{"formula": "L12 Al3Zr", "case": "at p = 12 GPa", "xc": "DFT-HSE06", "calculated band gap [eV]": 0.00, "measured": "Al3Zr (tetragonal, I4/mmm) at ambient pressure: band gap 0 eV (a metal, no gap)"}
{"formula": "Zn5S4Te", "sg": "R3m", "case": "at p = 3 GPa", "xc": "SevenNet-0+D3(BJ) (machine-learned potential)", "volume [Å³/atom]": 20.3}
{"formula": "ReBa2AgO6", "sg": "Fm-3m", "xc": "DFT-PBEsol", "remark": "doubtful: two programs disagree under PBEsol", "lowest optical phonon at the zone centre (negative if imaginary) [cm⁻¹]": -186.5}
{"formula": "AlGa2BSb4", "sg": "I-42m", "xc": "DD-r2SCANH", "calculated smallest direct gap [eV]": 1.270}
{"formula": "AgLaPbSeTe2", "sg": "Cmcm", "xc": "DFT-HSE06", "lattice constant a [Å]": 4.451, "lattice constant b [Å]": 14.62, "lattice constant c [Å]": 11.13, "density [g/cm³]": 7.233, "mean distance to the nearest neighbour [Å]": 2.884}
{"formula": "Ti2ZrB2", "sg": "I4/mmm", "xc": "DFT-r2SCAN", "density of states within about 0.2 eV of the Fermi level [states/eV per atom]": 0.886, "Drude plasma energy (mean over directions) [eV]": 5.093, "Drude plasma energy (in the basal plane) [eV]": 5.035, "Drude plasma energy (along c) [eV]": 5.206, "resistivity times mean free path, ρλ (mean over directions) [10⁻¹⁶ Ω m²]": 7.992, "resistivity times mean free path, ρλ (in the basal plane) [10⁻¹⁶ Ω m²]": 8.013}
{"formula": "In2LiSbS2", "sg": "I-4m2", "xc": "DFT-PBEsol", "shear modulus (Hill average) [GPa]": 16.80, "Young's modulus (Hill average) [GPa]": 43.88, "elastic constant C11 [GPa]": 79.14, "elastic constant C12 [GPa]": 25.80, "elastic constant C13 [GPa]": 31.82, "elastic constant C33 [GPa]": 34.36}
{"formula": "FeSi", "sg": "Pm-3m", "case": "ε_biax = +1% in the (001) plane", "xc": "DFT (LDA)", "lowest optical phonon at the zone centre (negative if imaginary) [cm⁻¹]": 320.0}
{"formula": "HfSnO4", "sg": "I-4m2", "xc": "DFT-PBEsol", "remark": "without LO-TO splitting", "highest zone-center phonon frequency [cm-1]": 709}
{"formula": "Y2La3Mg", "sg": "P4/mmm", "xc": "OFR2", "density of states within about 0.2 eV of the Fermi level [states/eV per atom]": 1.470}
{"formula": "GaIn2YN4", "sg": "Pmm2", "xc": "PET-OMAD-S (machine-learned potential)", "volume [Å³/atom]": 14.9}
{"formula": "Cs2O8IBr", "sg": "I-4m2", "case": "ε_biax = +1% in the (001) plane", "xc": "r2SCAN+D3(BJ)-ATM", "lowest optical phonon at the zone centre (negative if imaginary) [cm⁻¹]": -44.18, "mean electronic relative permittivity": 2.468, "long-wavelength refractive index (mean over directions)": 1.571, "birefringence (extraordinary less ordinary index)": -0.004}
{"formula": "Zn3Rh2Ba", "sg": "P6/mmm", "xc": "DFT-r2SCAN", "calculated band gap [eV]": 0.00}
{"formula": "Rh2CdHg3", "sg": "Cmmm", "case": "+3% uniaxial strain along [010]", "xc": "DFT-r2SCAN", "remark": "without LO-TO splitting", "highest zone-center phonon frequency [cm-1]": 159}
{"formula": "Li6SbO5I", "sg": "F-43m", "xc": "DFT-r2SCAN", "remark": "doubtful", "hole mass (harmonic mean over directions) [m_e]": 2.788}
{"formula": "Sn2CdPbTe4", "sg": "P2/m", "xc": "MACE-MPA-0 (machine-learned potential)", "formation energy [eV/atom]": -0.34}
{"formula": "HgSn2MgTe4", "sg": "P2/m", "xc": "DFT-PBEsol", "density of states within about 0.2 eV of the Fermi level [states/eV per atom]": 0.300, "shear modulus (Hill average) [GPa]": 17.81, "Young's modulus (Hill average) [GPa]": 47.70, "Poisson's ratio (Hill average)": 0.340, "longitudinal speed of sound in a polycrystal [km/s]": 3.232, "transverse speed of sound in a polycrystal [km/s]": 1.593}
{"formula": "La2PtCuP2", "sg": "P-6m2", "xc": "DFT-r2SCAN", "density [g/cm³]": 7.932, "mean distance to the nearest neighbour [Å]": 2.643, "lattice constant a [Å]": 4.130, "lattice constant c [Å]": 8.479, "mean distance from the Cu site to its 3 nearest neighbours [Å]": 2.385}
{"formula": "Hg4SSeTe2", "sg": "I-42m", "case": "+1.2% uniaxial strain along [110]", "xc": "BEEF-vdW", "energy relative to the unstrained cell [meV/atom]": 0.465, "uniaxial stress, positive in tension [GPa]": 0.376}
{"formula": "PtRbO6I", "sg": "P312", "xc": "SevenNet-0 (machine-learned potential)", "bulk modulus [GPa]": 46}
{"formula": "ZrHf2SSe5", "sg": "Cm", "xc": "PET-OMAD-S+D3(BJ) (machine-learned potential)", "bulk modulus [GPa]": 44}
{"formula": "VNa2KO4", "sg": "I-42m", "xc": "DFT-HSE06", "formation energy [eV/atom]": -2.23}
{"formula": "PtBa2Se", "sg": "R-3m", "xc": "DFT-r2SCAN", "lowest optical phonon at the zone centre (negative if imaginary) [cm⁻¹]": 60.96, "mean lattice thermal conductivity at 300 K [W/(m K)]": 2.664, "lattice thermal conductivity across the c axis at 300 K [W/(m K)]": 2.726, "lattice thermal conductivity along the c axis at 300 K [W/(m K)]": 2.540, "mean lattice thermal conductivity at 300 K with a single isotope of each element [W/(m K)]": 2.682}
{"formula": "Sb2Te2Se", "sg": "P21/m", "xc": "DFT-PBEsol", "shear modulus (Hill average) [GPa]": 16.05, "Young's modulus (Hill average) [GPa]": 41.76, "Poisson's ratio (Hill average)": 0.301, "longitudinal speed of sound in a polycrystal [km/s]": 2.963, "transverse speed of sound in a polycrystal [km/s]": 1.582, "elastic Debye temperature [K]": 169.5}
{"formula": "Ga2B2AsBi3", "sg": "C2", "xc": "PET-OMAD-S (machine-learned potential)", "formation energy [eV/atom]": 0.36}
{"formula": "Zr2AlN", "sg": "R-3m", "xc": "DFT-PBEsol", "remark": "without LO-TO splitting", "highest zone-center phonon frequency [cm-1]": 530}
{"formula": "PbCs2H4", "sg": "I4/mmm", "xc": "DFT-r2SCAN", "remark": "doubtful", "mean electron effective mass [m_e]": 0.06}
{"formula": "Ga4SrS7", "sg": "C2/c", "xc": "DFT-PBEsol", "transverse speed of sound in a polycrystal [km/s]": 2.314, "elastic Debye temperature [K]": 266.4}
{"formula": "Y6LuScO2", "sg": "Fm-3m", "xc": "HSEsol", "density of states within about 0.4 eV of the Fermi level [states/eV per atom]": 0.954, "highest zone-centre vibration of the computed cell [cm⁻¹]": 299.8, "energy of mixing from Y3ScO and Y3LuO in the Pm-3m structure [meV/atom]": 2.163}
{"formula": "GaNbO4", "sg": "Pnc2", "xc": "DFT (LDA)", "remark": "doubtful", "mean electron effective mass [m_e]": 1.42}
{"formula": "Al3Ge", "sg": "Fm-3m", "xc": "HSE03", "remark": "without LO-TO splitting", "highest zone-center phonon frequency [cm-1]": 231}
{"formula": "CuSrSb", "sg": "P63/mmc", "xc": "DFT-r2SCAN", "density [g/cm³]": 5.787, "mean distance to the nearest neighbour [Å]": 2.877, "mean distance from Sr to its 12 nearest neighbours [Å]": 3.424}